[DFT (PBEsol)] anti-CdI2-type dititanium oxide, (01-12) slab: surface energy = 2.02 J/m^2
[r2SCAN meta-GGA] Ta3VNi2 [Fmm2], (101) surface: surface energy = 2.81 J/m^2
[r2SCAN meta-GGA] niobium tungsten boride Nb3WB4 [#38], (113) slab: surface energy = 3.32 J/m^2
[r2SCAN meta-GGA] titanium silicide Ti5Si4 [#92], (201) slab: surface energy = 2.16 J/m^2
[r2SCAN meta-GGA] Ag23PbHgO32P7 [#1], (100) slab (remark: may be polar): surface energy = 0.51 J/m^2
[r2SCAN+rVV10] RhOsSbTeS2 [P21], (010) surface (remark: may be polar): surface energy = 1.36 J/m^2
[r2SCAN meta-GGA] ZrNiSi [Pnma], (201) surface, no spin: surface energy = 2.33 J/m^2
[r2SCAN meta-GGA] MgTiGe3O9 [P-1], (-111) surface: surface energy = 1.25 J/m^2
[r2SCAN meta-GGA] Zr2Fe3Co intermetallic [#166], (12-32) slab: surface energy = 2.44 J/m^2
[r2SCAN meta-GGA] pyrochlore In2Pt2O7, (110) slab: surface energy = 1.83 J/m^2
[r2SCAN meta-GGA] magnesium titanium oxide MgTi8O6 [#10], (11-3) slab: surface energy = 1.42 J/m^2
[r2SCAN+rVV10] MoBi23As8Te23Se [#1], (001) slab: surface energy = 0.30 J/m^2
[r2SCAN meta-GGA] GdInO3 [P63cm], (21-30) surface: surface energy = 1.12 J/m^2
[r2SCAN meta-GGA] cesium calcium chloride Cs2CaCl4 [#62], (101) slab (remark: perhaps lowered by a distortion): surface energy = 0.14 J/m^2
[r2SCAN meta-GGA] phosphorus trioxide (P4O6) [#63], (110) slab: surface energy = 0.02 J/m^2
[r2SCAN meta-GGA] TlCd2O5B [#55], (001) slab: surface energy = 0.73 J/m^2
[r2SCAN+D4] AlTe3 [Ibam], (310) surface (remark: perhaps lowered by a distortion): surface energy = 0.13 J/m^2
[r2SCAN+rVV10] PtTiS4 [P3m1], (0001) surface: surface energy = 0.16 J/m^2
[r2SCAN meta-GGA] Mg5Pb5Ag8Li2S20 [#82], (101) slab (remark: may be polar): surface energy = 0.43 J/m^2
[r2SCAN meta-GGA] ThCu2Ge2 [I4/mmm], (112) surface: surface energy = 1.25 J/m^2
[r2SCAN meta-GGA] lutetium iron iridium boride Lu2FeIr5B2 [#127], (310) slab: surface energy = 2.55 J/m^2
[r2SCAN meta-GGA] La2O3 [P42/nmc], (102) surface: surface energy = 0.90 J/m^2
[r2SCAN+rVV10] zinc gold tin sulfide ZnAu2SnS4 [#82], (211) slab (remark: perhaps lowered by a distortion): surface energy = 0.36 J/m^2
[DFT-LDA] strontium platinum boride Sr2Pt5B2 [#123], (113) slab: surface energy = 1.20 J/m^2
[DFT (PBEsol)] Al5GeP4 [I-4m2], (101) surface: surface energy = 0.90 J/m^2
[r2SCAN meta-GGA] ZrIrAu intermetallic [#63], (001) slab: surface energy = 1.29 J/m^2
[DFT (PBEsol)] AlFe4Ti2SiH [#47], (010) slab, NM calculation: surface energy = 2.43 J/m^2
[r2SCAN meta-GGA] scandium zinc carbide Sc3ZnC [#221], (210) slab: surface energy = 1.61 J/m^2
[r2SCAN meta-GGA] Ag2HfO3 [P31m], (11-20) surface: surface energy = 0.79 J/m^2
[r2SCAN+rVV10] carbonyl sulfide (COS) [#160], (31-42) slab: surface energy = 0.11 J/m^2
[r2SCAN meta-GGA] titanium copper germanide TiCuGe [#139], (114) slab: surface energy = 1.84 J/m^2
[r2SCAN meta-GGA] TaLi2KSi4O12 [#5], (001) slab: surface energy = 0.23 J/m^2